crystal, functional, remark, result
HfB2 on Ge(001), r2SCAN with HSE06 band edges, this method failed its lab check, electron barrier 0.56 eV; hole barrier 0.09 eV
orthorhombic scandium(III) sulfide (001)/cubic gallium phosphide (110) interface, r2SCAN+rVV10, -, work of separation 1.21 J/m²; shortest distance across 2.37 Å; interface dipole -0.78 eV
I4/mmm WSi2(001) on Pcca BiGaO3(100), r2SCAN+rVV10 with HSE06 band edges, this method failed a lab check: a barrier's change between two metals on one substrate, electron barrier 0.34 eV; hole barrier 2.60 eV
cubic magnesium aluminate (100)/cubic vanadium nitride (100) interface, r2SCAN+rVV10, an idealized interface; this method failed its lab check, inverse interface capacitance with relaxed ions 0.3 m²/F; added equivalent oxide thickness with relaxed ions 0.1 Å
hexagonal NbAu2(10-10)/tin selenide (100) [Pnma] interface, r2SCAN+rVV10, -, shortest distance across 2.54 Å; interface dipole 0.48 eV
cubic scandium trialuminide (100)/tetragonal germanium dioxide (100) interface, r2SCAN+rVV10, this method failed a lab check: work of separation, work of separation 3.52 J/m²
"cubic cadmium telluride (100) on top of cubic silver iodide (100), coincidence cell 2", r2SCAN+rVV10 with dielectric-dependent hybrid r2SCAN band edges, not checked against measurements, valence offset (film less substrate) 0.17 eV; conduction offset (film less substrate) -1.18 eV
Pd(001) on ZrSiO4(101) (zircon structure), r2SCAN+rVV10, -, spacing 2.09 Å
hexagonal InGaO3(10-10)/trigonal AgScSe2(10-10) interface, r2SCAN+rVV10, -, work of separation 1.12 J/m²; shortest distance across 1.99 Å; interface dipole -0.55 eV
cubic triiron silicide (110)/cubic lanthanum zirconate (110) interface, r2SCAN+rVV10 with HSE06 band edges, this method failed a lab check: a barrier's change between two metals on one substrate, electron barrier 1.75 eV; hole barrier 3.80 eV
Re-ended rhenium diboride-type rhenium diboride (0001)/gallium(010) interface, r2SCAN+rVV10, -, work of separation 3.19 J/m²; contact angle 0 degrees; spacing 2.07 Å
cubic MgSe2(100) on top of tetragonal Ca4P2O(001), r2SCAN+rVV10 with HSE06 band edges, -, valence offset (film less substrate) -0.91 eV; conduction offset (film less substrate) -0.28 eV